DFT results

Formula  Symmetry  Functional  Result
Rb3SmTb2S6  C2/m  r2SCAN+rVV10  nearest neighbours (Tb–S) 2.78 Å; nearest neighbours (Sm–S) 2.81 Å; nearest neighbours (Rb–S) 3.29 Å
Sr3Co2O7  I4/mmm  r2SCAN+U  daylight through a 10 nm film 50 %; width of hyperbolic range 0.21 eV; mean interband ε2 from 800 to 2500 nm 7.6